Calculated properties

| formula | symmetry | case | theory | remark | result |
|---|---|---|---|---|---|
| amorphous Ga-Zn-O with Ga:Zn = 1:1 | - | O atom (bonded to 2 Ga and 2 Zn; 3.05 Å from the defect) at interstitial H (charge -1; as a hydroxyl; nearest metals Ga at 2.2 Å, Ga at 2.4 Å, Zn at 2.4 Å, Zn at 2.6 Å and Zn at 2.7 Å) | r2SCAN | such values missed their lab check; a learned potential made the glass; metals trap two of the electrons, and in HSE06 such forms are almost never as stable as charge +1; includes a lasting rearrangement of the glass | electric quadrupole coupling constant C_Q of the O-17 nucleus -3.44 MHz; electric field gradient asymmetry parameter 0.36 |
| bare Ru(0001) | - | reaction Hf(NO3)4 → HfN4O12* (with its ring open) at a full inhibitor layer of (dimethylamino)trimethylsilane (bound by SiMe3(NMe2) → SiC5H14N* + ½ H2; 1.9 per nm²), 1.57 nm² cell | rev-vdW-DF2//r2SCAN+rVV10 | not checked against measurements; from a constrained structure, not a true saddle; other bonds change too; the inhibitors move aside, over an unknown barrier; the top may be a constrained point on the way into the layer | transition-state level, with the zero of energy at the separated reactants -1.05 eV |
| SrHg₃ | P6₃/mmc | r2SCAN structure | r2SCAN + spin-orbit coupling + Boltzmann transport with a constant mean free path | the same calculation in r2SCAN missed its lab check | apparent charge-carrier density from the modulus of the mean Hall constant at 295 K 3.08 ×10²² cm⁻³; Hall mobility per nm of mean free path at 295 K 1.12 cm2/V·s |
| C | Fd-3m | O on C's site next to a vacancy of C, charge -2, spin 1, about Cs symmetry, nucleus: C with 4 C at 1.54 to 1.56 Å, 4.42 Å from the atom with the most spin, mean of 2 alike | PBEsol on HSE06 geometries | - | A_iso(¹³C) 13.4 MHz; ¹³C anisotropic hyperfine parameter b (A∥ = a + 2b) 1.83 MHz; Voronoi spin population of the atom 0.029 electrons |
| otherwise bare Si(001)-2×1 surface with a full top layer of As atoms | - | reaction GaCl(g) → GaCl* (adsorption of a growth species), 2.36 nm² cell | rev-vdW-DF2//r2SCAN+rVV10 | not checked against measurements | E_ads (negative for exothermic adsorption) -0.55 eV |
| self-trapped holes (peroxide, charge state +2) in amorphous In-Zn-O (In:Zn = 1:2) | - | on atoms within a few Å of an O site at the top of the valence band, originally bonded to Zn at 1.87 Å, Zn at 1.90 Å, Zn at 1.92 Å | r2SCAN | a learned potential made the glass; not checked against measurements, and a related check on crystals missed; one site in one model; the holes would rather be in the valence band | transition level ε(2+/0) measured down from the CBM 1.07 eV; transition level ε(2+/0) measured from the VBM -0.10 eV |
| bixbyite indium(III) oxide | Ia3̄ | manganese replacing indium, charge +1, spin 3/2, on the In site with 6 O at a mean 2.18 Å, about S6 symmetry | HSE06 | - | total spin population on the In atoms 0.04 electrons; total spin population on the Mn atoms 3.14 electrons; total spin population on the O atoms -0.18 electrons |
| the gas-phase dissociative electron attachment e⁻ + TiCl4(AsH3) → TiCl3(AsH3) + Cl⁻ | - | - | ωB97M-V//ωB97X-D3(BJ) | not checked against measurements; far from the other functionals | thermochemical threshold at 0 K -0.51 eV |
| zinc orthostannate (Zn₂SnO₄) | P4₁22 | calcium replacing tin | HSE06 | the host's gap may be too narrow | transition level ε(+/0) measured from the VBM 1.23 eV; transition level ε(+/0) measured down from the CBM 2.10 eV; transition level ε(0/2-) measured from the VBM 1.45 eV; transition level ε(0/2-) measured down from the CBM 1.88 eV |
| rearranged F-containing amorphous Al₂O₃ after replacement of 2.7 O/nm² with 2 F each | - | reaction O(surface) + 2 HF(g) → 2 F(surface) + H2O(g), 1.11 nm² cell | HSE06//r2SCAN+rVV10 | not checked against measurements; one patch of a glass that a learned potential made | average ΔE of reaction over the coverage range from zero to the present coverage -1.47 eV; mean ΔE_rxn from 1.8 nm⁻² up to this coverage -1.58 eV |
| gaseous CuHCl | - | name: chlorohydridocopper | ωB97X-D3(BJ) | - | harmonic vibrational wavenumber (mode 1 of 4, in increasing order) 242 cm⁻¹; harmonic vibrational wavenumber (mode 2 of 4, in increasing order) 244 cm⁻¹; harmonic vibrational wavenumber (mode 3 of 4, in increasing order) 411 cm⁻¹; harmonic vibrational wavenumber (mode 4 of 4, in increasing order) 1984 cm⁻¹ |
| 5-layer stack of MoS2 in AbA BcB CbC BcB AbA stacking | - | sites lettered from the bottom, anions in capitals | optB86b-vdW | not checked against measurements | in-plane lattice constant held at the single-layer value 3.161 Å; interlayer binding energy per unit area per interface 25.29 meV Å⁻²; ΔV (top vacuum − bottom vacuum) 0.0 mV; out-of-plane dipole moment per unit area P_2D (positive upward) 0.000 pC/m |
| H-terminated Si(001)-(2×1) except at the reaction site | - | reaction Si3H8(g) → Si2H5* + SiH3* (dissociative adsorption) at the two atoms of one dimer (bare Si and bare Si), 2.36 nm² cell | transition-state theory on HSE06-D3(BJ)//r2SCAN+rVV10 with a ωB97M-V cluster correction | r2SCAN+rVV10 missed its lab check on barriers; a lower path may exist | common logarithm of the rate constant in s⁻¹ for the adsorbed reactant to cross the barrier at 800 °C 9.4; common logarithm of the rate constant in s⁻¹ for the adsorbed reactant to cross the barrier at 1000 °C 10.0 |
| gas-phase reaction Cr(CO)5(OH2) → Cr(CO)4(OH2) + CO | - | - | a collision-limit estimate on PBE0-D3(BJ) | not checked against measurements; a structure keeps a stray imaginary mode | log10 of an upper bound on the high-pressure rate constant in s⁻¹ at 200 °C 1.6; log10 of an upper bound on the high-pressure rate constant in s⁻¹ at 300 °C 4.4; log10 of an upper bound on the high-pressure rate constant in s⁻¹ at 400 °C 6.4 |
| SiH2(NEt2)2 adsorbed on amorphous InGaZnO4 with 6.9 OH per nm² | - | coverage 0.43 per nm², intact | r2SCAN+rVV10 | not checked against measurements; one small patch, and a learned potential made the glass; the surface is metastable, as it has a lower form; at best metastable, as a reacted form is lower in r2SCAN+rVV10; a bond of the surface opens | adsorption energy, defined as E(adsorbate/surface) − E(surface) − E(free adsorbate) -1.72 eV |
| Pt (111), bare | - | reaction Mo(MeCp)(CO)2(NO) → Mo(MeCp)(CO)(NO)* + CO* (Mo(MeCp)(CO)2(NO) = dicarbonyl(methylcyclopentadienyl)(nitrosyl)molybdenum), 1.07 nm² cell | optB88-vdW//r2SCAN+rVV10 | r2SCAN+rVV10 missed its lab check on barriers; a lower path may exist; its electronic state is in doubt | activation barrier relative to the adsorbed state 0.26 eV; transition-state level, with the zero of energy at the separated reactants -2.48 eV |
| Si atom dissolved interstitially in amorphous W₂C | - | relaxed from the largest voids, mean over sites | r2SCAN | not checked against measurements; a learned potential made the glass; the glass settled further at some sites | incorporation energy with respect to bulk Si 0.33 eV |
| low quartz (silicon dioxide) | - | fluorine replacing oxygen, net spin 1 μB at charge 0 and 0 μB at charge -1, in a metastable form at charge 0 | HISS | one charge is never the lowest (negative U); it has rearranged away from the named sites; one vibration describes it poorly; such barriers missed their lab check, and real ones can be far lower | electron capture barrier Eb (classical, CCD, initial charge state q = 0) 0.03 eV; Marcus barrier for electron capture in charge state 0 0.01 eV; Marcus barrier for valence-band hole capture by the -1 charge state 0.42 eV |
| SiHOH adsorbed on Si-terminated t-WSi₂(112) | - | - | rev-vdW-DF2 | - | minimum Si-Si bond length between adsorbate and surface 2.30 Å; shortest Si–W bond length between adsorbate and surface 2.58 Å; r(O–H) within the adsorbate 0.98 Å; r(O–Si) within the adsorbate 1.66 Å; r(Si–H) within the adsorbate 1.49 Å |
| gaseous CF2Br2⁻ | - | doublet, anion of: dibromodifluoromethane | ωB97X-D3(BJ) | - | θ(F–C–F) 106 ° |
| amorphous InGaZnO_x (In/Ga/Zn molar ratio 2/1/1) | - | Ga atom (with a share of the trapped electrons; neighbours O at 1.89, 1.90 and 1.96 Å; nearest metal In at 2.87 Å; 1.43 Å from the defect) at an O vacancy (charge 0; the missing O was bonded to 1 In, 1 Ga and 1 Zn; nearest metals Ga at 1.4 Å, In at 1.8 Å, Zn at 2.0 Å, In at 3.6 Å and In at 3.8 Å) | r2SCAN | not checked against measurements; a learned potential made the glass; with the core hole its sign may differ | Ga 1s binding energy shift in the initial-state approximation, relative to the Ga mean in the pristine film 0.07 eV; Ga 1s binding energy shift without final-state effects, relative to the same atom in the absence of the defect 0.37 eV |
| unsupported (100) nanosheet comprising 6 cationic layers of orthorhombic Pca21-ZrO₂ | - | polar axis c, 1×2 cell, bare, doped with 1 Ge for Zr per 51 Å² cell, dopants in the outermost cation layer | PBEsol on r2SCAN+rVV10 geometries | not checked against measurements | E_sol (from rutile GeO₂, releasing m-ZrO₂) -0.382 eV per Ge; Δ(E_vac,near − E_vac,far) on doping (faces near to and far from the dopants) -0.02 eV |
| fluorinated (1̄11) surface of monoclinic HfO₂ with 18.3 fluorine atoms per square nanometer | - | one impact of a neutral 25 eV Ar atom, incident along the normal, aimed at a point 0.1 Å from the middle of the widest gap between the top atoms, on a line that passes 1.73 Å from F 1.0 Å above the top and 1.85 Å from F 0.3 Å above the top, slab at 0 K, depths below the host's highest atom, negative above it | r2SCAN molecular dynamics | one trajectory, not a mean | slab kinetic energy at 1.2 fs 0.00 eV; slab kinetic energy at 7.1 fs 0.00 eV; slab kinetic energy at 13 fs 0.01 eV; slab kinetic energy at 19.1 fs 0.19 eV; slab kinetic energy at 25.6 fs 1.33 eV; slab kinetic energy at 30.4 fs 3.70 eV |
| a free-standing (001) film of 6 cation layers cut from polar orthorhombic (Pca21) Hf0.5Zr0.5O2 | - | polar axis c, Hf and Zr in alternate planes, bare, faces named by its polarization as cut | HSE06 on r2SCAN+rVV10 geometries | not checked against measurements; the film left that phase as it relaxed, and what it became depends on the search; the k-mesh can miss a band edge | surface ionization energy at the positive end of the polarization 8.02 eV; ionisation energy at the polarisation's negative face 8.07 eV; E_vac − E_CBM at the positive polar face 2.86 eV; P− surface electron affinity 2.91 eV; calculated Eg (counting any surface states) 5.2 eV |
| gas-phase reaction WMe6 + NH3 → WMe5(NH2) + CH4 | - | - | ωB97M-V//PBE0-D3(BJ) | not checked against measurements | reaction enthalpy at 298 K -90.9 kJ/mol; free energy change ΔG for the reaction at 298 K, 1 bar -92 kJ/mol; free energy change ΔG for the reaction at 500 K, 1 bar -92 kJ/mol; free energy change ΔG for the reaction at 700 K, 1 bar -92 kJ/mol |
| a-Si₃N₄ (F: 4.3 nm⁻², NH: 4.3 nm⁻²) | - | reaction F* + aniline → NHPh* + HF, 1.16 nm² cell | HSE06-D3(BJ)//r2SCAN+rVV10 | r2SCAN+rVV10 missed its lab check on barriers; its edge-sharing tetrahedra may be unusually reactive; one patch of a glass that a learned potential made; the slab has a lower form | activation barrier relative to the adsorbed state 1.64 eV; transition-state level, with the zero of energy at the separated reactants 0.63 eV |
| hydrolytic cleavage in water of the germanium–hydrogen bond of germanium modeled as a GeH(GeH₃)₂–H cluster | - | 1 further explicit water, in pure water, direct path with no adduct | ωB97M-V/SMD//B3LYP-D4 | this method missed its lab check; ωB97M-V's barriers for Ge and SiGe are far above those from measured etch rates | Δ‡G at 25 °C (greatest increase from the reactants or any preceding local minimum) 211.9 kJ/mol; decadic logarithm of the Eyring–Polanyi rate per bond in s⁻¹ at 25 °C in neat water -24.3 |
| Mo(NH₃)Br₂* → Mo(HBr)(NH₂)Br* on the Mo/N-terminated β-Mo₂N(001) surface | - | - | optB88-vdW//rev-vdW-DF2 | the same calculation in rev-vdW-DF2 missed its lab check | ETS − EIS, with the adsorbed reactant as initial state 1.85 eV |
| dititanium nitride (Ti₂N) | P4₂/mnm | platinum impurity atoms dissolved, rich limits set by the pure elements or spontaneous vacancies, ignoring other compounds | PBEsol on r2SCAN geometries | the same calculation in r2SCAN missed its lab check | activation energy for Ti-vacancy-mediated diffusion at equilibrium under Ti-rich conditions, referenced to the most stable site 6.05 eV; equilibrium activation energy Q for diffusion via Ti vacancies in the N-rich limit, measured from its lowest-energy site 3.49 eV |
| the reaction SiI2(CH3)2* → SiI(CH3)2* + I* on Cu(111) | - | - | r2SCAN+rVV10//rev-vdW-DF2 | not checked against measurements; an adsorbate has partly split | reaction energy with each species adsorbed separately -1.66 eV |
| SiMeCl3 adsorbed on hydroxylated anatase TiO2(001), with 4.7 terminal OH per nm² | - | coverage 0.78 per nm², intact | rev-vdW-DF2//r2SCAN+rVV10 | not checked against measurements; the real surface's reconstruction is left out | adsorption energy, defined as E(adsorbate/surface) − E(surface) − E(free adsorbate) -0.52 eV |
| amorphous Ga-Zn-O with Ga:Zn = 2:1 | - | H atom (neighbours Ga at 1.60 Å (which has 3 O), Zn at 1.92 Å (3 O); nearest O at 2.68 and 2.74 Å) at an O vacancy holding two H (charge +1; as two H on metals; the missing O was bonded to 2 Ga and 2 Zn; nearest metals Ga at 2.2 Å, Zn at 2.4 Å, Ga at 2.4 Å, Zn at 2.6 Å and Ga at 3.6 Å) | LAK on r2SCAN geometries | a learned potential made the glass; this form is never the stable one in HSE06 | isotropic hyperfine coupling a_iso(¹H) -0.6 MHz; principal ¹H hyperfine coupling constant of least magnitude -1.7 MHz; principal value of A(¹H) with the second-largest magnitude 2.0 MHz; ¹H hyperfine interaction along the principal axis of strongest coupling -2.0 MHz |